Simulation summary

crystal & system & method & remark & result \\
\hline
clean (100) surface of TiN & reaction [C7H5O2]* + MoCl5 → Cl* + [C7H5O2]MoCl4* at a full inhibitor layer of benzoic acid (bound by PhCOOH → C7H5O2* + ½ H2; 5.6 per nm²), cell footprint 1.78 nm², gas pressure set to 10 Pa & transition-state theory on r²SCAN+rVV10 & not checked against measurements; each molecule is taken to wait as the bound ion; from a constrained structure, not a true saddle; its electronic state is in doubt; the adsorbed precursor is ionized, so this holds only at about one per cell; the final products' energy is unknown; with estimated vibrations & log10 of the net rate per site in s⁻¹, ignoring competing reactions (250 °C) -82.3; log10 of the net rate per site in s⁻¹, ignoring competing reactions (400 °C) -61.6; log10 of the net rate per site in s⁻¹, ignoring competing reactions (550 °C) -49.1 \\
bare ruthenium(0001) & reaction HfCp2Me2 → Hf(C5H5)Me2* + C5H5* (HfCp2Me2 = bis(cyclopentadienyl)dimethylhafnium) at a full inhibitor layer of acetic acid (bound by AcOH → C2H3O2* + ½ H2; 7.6 per nm²), less one molecule per cell,, cell footprint 1.57 nm², gas pressure set to 10 Pa & transition-state theory on r²SCAN+rVV10 & not checked against measurements; a surface atom is drawn up, over an unknown barrier; from a constrained structure, not a true saddle; the final products' energy is unknown; with estimated vibrations & log10 of the net rate per site in s⁻¹, ignoring competing reactions (150 °C) -71.1; log10 of the net rate per site in s⁻¹, ignoring competing reactions (250 °C) -58.2; log10 of the net rate per site in s⁻¹, ignoring competing reactions (350 °C) -49.4 \\
F-terminated amorphous Al2O3 (7.2 F nm⁻²) & reaction Ru(dmbd)(CO)3 → Ru(dmbd)(CO)2* + CO (Ru(dmbd)(CO)3 = tricarbonyl(2,3-dimethylbutadiene)ruthenium), cell footprint 1.11 nm², gas pressure set to 10 Pa & transition-state theory on rev-vdW-DF2//r²SCAN+rVV10 & this method missed its lab check on sticking probabilities; one patch of a glass that a learned potential made; the slab has a lower form & log10 of the net rate per site in s⁻¹, ignoring competing reactions (150 °C) -7.4; log10 of the net rate per site in s⁻¹, ignoring competing reactions (250 °C) -6.2; log10 of the net rate per site in s⁻¹, ignoring competing reactions (350 °C) -5.3; log10 of the net rate per site in s⁻¹, ignoring competing reactions (450 °C) -4.7 \\
amorphous HfO2 with 6.7 OH/nm² & reaction O-H* + GaCl3 → O-GaCl2* + HCl at a full inhibitor layer of (dimethylamino)trimethylsilane (bound by SiMe3(NMe2) + H* → SiC3H9* + C2H7N; 2.5 per nm²), cell footprint 1.19 nm², gas pressure set to 10 Pa & transition-state theory on optB88-vdW//r²SCAN+rVV10 & not checked against measurements; from a constrained structure, not a true saddle; one patch of a glass that a learned potential made; the top may be a constrained point on the way into the layer; with estimated vibrations & log10 of the net rate per site in s⁻¹, ignoring competing reactions (150 °C) -3.6; log10 of the net rate per site in s⁻¹, ignoring competing reactions (250 °C) -0.4; log10 of the net rate per site in s⁻¹, ignoring competing reactions (350 °C) 1.6 \\
H/Si(110) (1 H on each first-layer Si) & reaction Si-H* + MoCl5 → Si-MoCl4* + HCl, cell footprint 1.25 nm², gas pressure set to 10 Pa & transition-state theory on HSE06-D3(BJ)//r²SCAN+rVV10 & r2SCAN+rVV10 missed its lab check on sticking probabilities; a spin crossing wasn't calculated; its electronic state is in doubt & log10 of the net rate per site in s⁻¹, ignoring competing reactions (150 °C) -1.1; log10 of the net rate per site in s⁻¹, ignoring competing reactions (250 °C) -0.3; log10 of the net rate per site in s⁻¹, ignoring competing reactions (350 °C) 0.2; log10 of the net rate per site in s⁻¹, ignoring competing reactions (450 °C) 0.6 \\
clean c-TaN(100), distorted & reaction Mo(PhEt)2 → C16H19Mo* + H* (by C-H scission, with the H going to the surface's N; Mo(PhEt)2 = bis(ethylbenzene)molybdenum), cell footprint 1.54 nm², gas pressure set to 10 Pa & transition-state theory on r²SCAN+rVV10 & this method missed its lab check on sticking probabilities; a higher saddle may lie on the way; a structure isn't fully relaxed; the adsorbed molecule has a nearly broken bond; the ideal slab's distortion is peculiar to this cell; the product can fall back, so it assumes a further step that takes 1 s; with estimated vibrations & log10 of the net rate per site in s⁻¹, ignoring competing reactions (150 °C) 0.7; log10 of the net rate per site in s⁻¹, ignoring competing reactions (250 °C) 0.6; log10 of the net rate per site in s⁻¹, ignoring competing reactions (350 °C) -1.3; log10 of the net rate per site in s⁻¹, ignoring competing reactions (450 °C) -3.1 \\
bare W(110) & reaction HfCl4 → HfCl3* + Cl* at a full inhibitor layer of phenylphosphonic acid (bound by PhPO3H2 → PC6H6O3* + ½ H2; 2.0 per nm²), 1.48 nm² cell, gas at 10 Pa & transition-state theory on optB88-vdW//r²SCAN+rVV10 & not checked against measurements; the product can fall back, so it assumes a further step that takes 1 s; with estimated vibrations & log10 of the net rate per site in s⁻¹, ignoring competing reactions (150 °C) -3.6; log10 of the net rate per site in s⁻¹, ignoring competing reactions (250 °C) -4.8; log10 of the net rate per site in s⁻¹, ignoring competing reactions (350 °C) -6.3 \\
bare copper(111) & reaction SiMe2Cl2 → SiC2H6Cl* + Cl* (SiMe2Cl2 = dichlorodimethylsilane), cell footprint 0.88 nm², gas pressure set to 10 Pa & transition-state theory on r²SCAN+rVV10 & this method missed its lab check on sticking probabilities; the product can fall back, so it assumes a further step that takes 1 s & log10 of the net rate per site in s⁻¹, ignoring competing reactions (150 °C) -4.3; log10 of the net rate per site in s⁻¹, ignoring competing reactions (250 °C) -3.4; log10 of the net rate per site in s⁻¹, ignoring competing reactions (350 °C) -3.2; log10 of the net rate per site in s⁻¹, ignoring competing reactions (450 °C) -4.2 \\
hydroxylated rutile SnO2(110) carrying 4.7 terminal OH per nm² and 4.7 bridging OH per nm² & reaction O-H* + Ru(tmm)(CO)3 → O-Ru(CO)3(tmm·H)* (Ru(tmm)(CO)3 = tricarbonyl(trimethylenemethane)ruthenium), cell footprint 1.29 nm², gas pressure set to 10 Pa & transition-state theory on HSE06-D3(BJ)//r²SCAN+rVV10 & r2SCAN+rVV10 missed its lab check on sticking probabilities; a lower path may exist; other bonds change too; sensitive to the slab's thickness; the product can fall back, so it assumes a further step that takes 1 s & log10 of the net rate per site in s⁻¹, ignoring competing reactions (150 °C) -11.4; log10 of the net rate per site in s⁻¹, ignoring competing reactions (250 °C) -11.8; log10 of the net rate per site in s⁻¹, ignoring competing reactions (350 °C) -12.2; log10 of the net rate per site in s⁻¹, ignoring competing reactions (450 °C) -12.4 \\
bare platinum(111) & reaction Ru(tmm)(CO)3 → Ru(tmm)(CO)2* + CO* (Ru(tmm)(CO)3 = tricarbonyl(trimethylenemethane)ruthenium) at a full inhibitor layer of pyridine (bound by pyridine → C5H4N* + ½ H2; 4.2 per nm²), cell footprint 1.67 nm², gas pressure set to 10 Pa & transition-state theory on r²SCAN+rVV10 & not checked against measurements; an unconfirmed saddle; with estimated vibrations & log10 of the net rate per site in s⁻¹, ignoring competing reactions (150 °C) -18.6; log10 of the net rate per site in s⁻¹, ignoring competing reactions (250 °C) -15.4; log10 of the net rate per site in s⁻¹, ignoring competing reactions (350 °C) -13.3 \\
product state of O-H* + Ru(cymene)(chd) → O-Ru(cymene)(chd·H)* on amorphous SiO2 with 4.1 OH per nm² & reaction Ru(cymene)(chd·H)* + H2 → Ru(chd·H)(H2)* + cymene (with further changes of bonds), cell footprint 1.45 nm², gas pressure set to 10 Pa & transition-state theory on ωB97M-V//r²SCAN+rVV10 & not checked against measurements; a lower path may exist; one patch of a glass that a learned potential made; other bonds change too; the precursor's own reaction is doubtful; the saddle covers only part of the step; the slab has a lower form; with estimated vibrations & log10 of the net rate per site in s⁻¹, ignoring competing reactions (150 °C) -12.3; log10 of the net rate per site in s⁻¹, ignoring competing reactions (250 °C) -8.8; log10 of the net rate per site in s⁻¹, ignoring competing reactions (350 °C) -6.6; log10 of the net rate per site in s⁻¹, ignoring competing reactions (450 °C) -5.0 \\
amorphous Si3N4 with 4.3 NH2 and 4.3 NH per nm², carrying the product of N-H* + MoCp2H2 → N-MoH2(C5H5)* + CpH & reaction MoH2(C5H5)* + H2 → MoH3* + CpH, cell footprint 1.16 nm², gas pressure set to 10 Pa & transition-state theory on rev-vdW-DF2//r²SCAN+rVV10 & not checked against measurements; a lower path may exist; includes a rearrangement of the surface; its edge-sharing tetrahedra may be unusually reactive; one patch of a glass that a learned potential made; the product can fall back, so it assumes a further step that takes 1 s; the slab has a lower form; with estimated vibrations & log10 of the net rate per site in s⁻¹, ignoring competing reactions (150 °C) -17.0; log10 of the net rate per site in s⁻¹, ignoring competing reactions (250 °C) -16.0; log10 of the net rate per site in s⁻¹, ignoring competing reactions (350 °C) -13.8; log10 of the net rate per site in s⁻¹, ignoring competing reactions (450 °C) -11.0 \\
wurtzite CoO(0001) with 5.7 bridging OH per nm² (a model of cobalt's native oxide) & reaction Ru(PhEt)(Et-chd) → Ru(PhEt)* + Et-chd (Ru(PhEt)(Et-chd) = (1-ethyl-1,4-cyclohexadiene)(ethylbenzene)ruthenium), 1.40 nm² cell, gas at 10 Pa & transition-state theory on rev-vdW-DF2//r²SCAN+rVV10 & this method missed its lab check on sticking probabilities; a lower path may exist; crowded by its periodic images; this method nearly closes the oxide's gap & log10 of the net rate per site in s⁻¹, ignoring competing reactions (150 °C) -5.8; log10 of the net rate per site in s⁻¹, ignoring competing reactions (250 °C) -4.9; log10 of the net rate per site in s⁻¹, ignoring competing reactions (350 °C) -4.2; log10 of the net rate per site in s⁻¹, ignoring competing reactions (450 °C) -3.7 \\
amorphous WO3 with 4.1 OH per nm² (a model of tungsten's native oxide), carrying the product of Ru(PhEt)(Et-chd) → Ru(PhEt)* + Et-chd & reaction Ru(PhEt)* + H2 → Ru(H2)* + PhEt, cell footprint 1.46 nm², gas pressure set to 10 Pa & transition-state theory on HSE06-D3(BJ)//r²SCAN+rVV10 & not checked against measurements; a lower path may exist; a spin crossing wasn't calculated; its electronic state is in doubt; one patch of a glass that a learned potential made; the adsorbed product is no minimum; the precursor's own reaction is doubtful; the products lie above the transition state; the saddle covers only an earlier part of the step & log10 of the net rate per site in s⁻¹, ignoring competing reactions (150 °C) -18.3; log10 of the net rate per site in s⁻¹, ignoring competing reactions (250 °C) -13.3; log10 of the net rate per site in s⁻¹, ignoring competing reactions (350 °C) -9.8; log10 of the net rate per site in s⁻¹, ignoring competing reactions (450 °C) -7.4 \\
bare molybdenum(110) & reaction Mo(CO)6 → Mo(CO)6* (between the inhibitors) at a full inhibitor layer of (dimethylamino)trimethylsilane (bound by SiMe3(NMe2) → SiC5H14N* + ½ H2; 2.0 per nm²), cell footprint 1.54 nm², gas pressure set to 10 Pa & transition-state theory on r²SCAN+rVV10 & not checked against measurements; from a constrained structure, not a true saddle; its electronic state is in doubt; other bonds change too; the inhibitors move aside, over an unknown barrier; the top may be a constrained point on the way into the layer; with estimated vibrations & log10 of the net rate per site in s⁻¹, ignoring competing reactions (150 °C) -5.5; log10 of the net rate per site in s⁻¹, ignoring competing reactions (250 °C) -5.1; log10 of the net rate per site in s⁻¹, ignoring competing reactions (350 °C) -4.7 \\
hydroxylated wurtzite ZnO(0001) (5.6 bridging OH/nm²) & reaction O-[C3H9Si]* + HfCl4 → O-HfCl3* + [C3H9Si]Cl at a full inhibitor layer of (dimethylamino)trimethylsilane (bound by SiMe3(NMe2) + H* → SiC3H9* + C2H7N; 2.8 per nm²), less one molecule per cell,, cell footprint 1.44 nm², gas pressure set to 10 Pa & transition-state theory on ωB97M-V//r²SCAN+rVV10 & not checked against measurements; an unconfirmed saddle; other bonds change too; the polar slab has an unscreened field; with estimated vibrations & log10 of the net rate per site in s⁻¹, ignoring competing reactions (150 °C) -16.4; log10 of the net rate per site in s⁻¹, ignoring competing reactions (250 °C) -10.7; log10 of the net rate per site in s⁻¹, ignoring competing reactions (350 °C) -6.9 \\
a-MoO3 with 4.1 OH/nm² (Mo native oxide model) & reaction Ru(EtCp)2 → C14H17Ru* + H* (by C-H scission; Ru(EtCp)2 = bis(ethylcyclopentadienyl)ruthenium) at a full inhibitor layer of aniline (bound by aniline + OH* → C6H6N* + H2O; 2.7 per nm²), cell footprint 1.46 nm², gas pressure set to 10 Pa & transition-state theory on HSE06-D3(BJ)//r²SCAN+rVV10 & not checked against measurements; from a constrained structure, not a true saddle; one patch of a glass that a learned potential made; the product can fall back, so it assumes a further step that takes 1 s; with estimated vibrations & log10 of the net rate per site in s⁻¹, ignoring competing reactions (150 °C) -8.2; log10 of the net rate per site in s⁻¹, ignoring competing reactions (250 °C) -8.8; log10 of the net rate per site in s⁻¹, ignoring competing reactions (350 °C) -9.6 \\
4H-SiC(0001) slab with every top-layer silicon atom terminated by one OH group & reaction O-H* + Hf(MeCp)2Me(OMe) → O-Hf(MeCp)2(OMe)* + CH4 (Hf(MeCp)2Me(OMe) = methoxo(methyl)bis(methylcyclopentadienyl)hafnium), cell footprint 0.98 nm², gas pressure set to 10 Pa & transition-state theory on optB88-vdW//r²SCAN+rVV10 & r2SCAN+rVV10 missed its lab check on sticking probabilities; on the hexagonally stacked one of this polytype's two terraces; the saddle may be that of another motion & log10 of the net rate per site in s⁻¹, ignoring competing reactions (150 °C) -6.8; log10 of the net rate per site in s⁻¹, ignoring competing reactions (250 °C) -6.4; log10 of the net rate per site in s⁻¹, ignoring competing reactions (350 °C) -6.1; log10 of the net rate per site in s⁻¹, ignoring competing reactions (450 °C) -5.8 \\
hydroxylated hexagonal La2O3(0001) slab with a surface OH concentration of 10.0 nm⁻² & reaction [C4H9S]* + Ru(EtCp)2 → EtCp* + [C4H9S]Ru(EtCp) (Ru(EtCp)2 = bis(ethylcyclopentadienyl)ruthenium) at a full inhibitor layer of butanethiol (bound by BuSH + OH* → C4H9S* + H2O; 5.8 per nm²), cell footprint 1.20 nm², gas pressure set to 10 Pa & transition-state theory on rev-vdW-DF2//r²SCAN+rVV10 & not checked against measurements; crowded by its periodic images; from a constrained structure, not a true saddle; the final products' energy is unknown; the slab has a lower form; the surface has many forms, and lower ones may exist; with estimated vibrations & log10 of the net rate per site in s⁻¹, ignoring competing reactions (150 °C) -125.4; log10 of the net rate per site in s⁻¹, ignoring competing reactions (250 °C) -101.7; log10 of the net rate per site in s⁻¹, ignoring competing reactions (350 °C) -85.6 \\
clean germanium (100) surface with p(2×2) ordering of buckled dimers & reaction PH2(tBu) → PH2* + tBu* (PH2(tBu) = (tert-butyl)phosphine), cell footprint 1.28 nm², gas pressure set to 10 Pa & transition-state theory on r²SCAN+rVV10 & this method missed its lab check on sticking probabilities; a higher saddle may lie on the way; a lower path may exist; a structure isn't fully relaxed; an approximate top, which may be no true saddle; the product may have a lower form; with estimated vibrations & log10 of the net rate per site in s⁻¹, ignoring competing reactions (150 °C) -10.3; log10 of the net rate per site in s⁻¹, ignoring competing reactions (250 °C) -5.9; log10 of the net rate per site in s⁻¹, ignoring competing reactions (350 °C) -4.2; log10 of the net rate per site in s⁻¹, ignoring competing reactions (450 °C) -3.6 \\